Task: estimate the vdW-DF-C09 result for the Mo5W4 (1 1 0) surface (I4/mmm) (6.7 Å film).
Answer: DOS within ~0.2 eV of E_F 0.899 states/eV per atom

Task: estimate the LDA result for the (010) surface of Sc3In2Te6 (C2/m) (12.3 Å film).
Answer: DOS within ~0.2 eV of E_F 0.448 states/eV per atom

Q: What does PBEsol give for the MoPtRh (1 1 0) surface (I4mm) (7.7 Å film)?
A: The DOS within ~0.2 eV of E_F is 1.126 states/eV per atom.

Task: estimate the OFR2 result for the (001) surface of VNiGe (Pnma) (14.0 Å film).
Answer: DOS within ~0.2 eV of E_F 0.830 states/eV per atom

Q: What does PBEsol give for the Cu4Ni3 (1 0 0) surface (C2/m) (4.1 Å film)?
A: The DOS within ~0.2 eV of E_F is 1.250 states/eV per atom, the DOS spin polarization near E_F is -47.35 % and the largest local spin magnetic moment μ_spin is 0.374 Bohr magnetons.

Q: What does r2SCAN+rVV10 give for the MgSbZr (0 0 1) surface (P4/nmm) (14.7 Å film)?
A: The DOS within ~0.2 eV of E_F is 0.327 states/eV per atom.

Task: estimate the r2SCAN+D3(BJ)-ATM result for the C2N2Ti3V (0 1 0) surface (Cm) (5.9 Å film).
Answer: DOS within ~0.2 eV of E_F 0.515 states/eV per atom

Q: What does BLYP give for the Au2RhSc (1 0 0) surface (I-4m2) (8.1 Å film)?
A: The DOS within ~0.2 eV of E_F is 0.393 states/eV per atom.

Task: estimate the PBEsol result for nickel monoboride (NiB) (I4_1/amd).
Answer: DOS within ~0.2 eV of E_F 0.576 states/eV per atom

Task: estimate the PBEsol result for the GaNbZr (1 0 0) surface (P4/nmm) (5.7 Å film).
Answer: DOS within ~0.2 eV of E_F 1.186 states/eV per atom

Q: What does HSE06 give for CoFeSb4 (P2/m)?
A: The DOS within ~0.2 eV of E_F is 0.111 states/eV per atom, the DOS spin polarization near E_F is 29.80 % and the largest local spin magnetic moment μ_spin is 1.321 Bohr magnetons.

Task: estimate the r2SCAN result for the Al5CuIrNi3 (1 1 0) surface (P4mm) (8.2 Å film).
Answer: DOS within ~0.2 eV of E_F 0.445 states/eV per atom

Task: estimate the HSEsol result for a (1 0 0)-oriented surface of vanadium digermanide (VGe2) (I4/mmm) (6.5 Å film).
Answer: DOS within ~0.2 eV of E_F 0.429 states/eV per atom

Task: estimate the r2SCAN+rVV10 result for Au4LaY (P4/mmm).
Answer: DOS within ~0.2 eV of E_F 0.440 states/eV per atom

Task: estimate the r2SCAN result for the (11-20) surface of TiTa2WN4 (P3m1) (4.3 Å film).
Answer: DOS within ~0.2 eV of E_F 0.786 states/eV per atom

Task: estimate the PBEsol result for the Cu2La2O5 (1 0 0) surface (Pbam) (5.4 Å film).
Answer: DOS within ~0.2 eV of E_F 0.506 states/eV per atom